First-principles data

B3LYP-D4/C-PCM with 12 explicit outer waters run on monoanion [VO₂F₂]⁻ in water solution, tetrahedral coordination, spin singlet finished: V–F bond length (avg.) = 1.796 angstrom, mean V–O(oxido) bond length = 1.615 angstrom, H-bond count with outer waters (solute as donor) = 0.00, no. of H-bonds accepted from outer H₂O = 7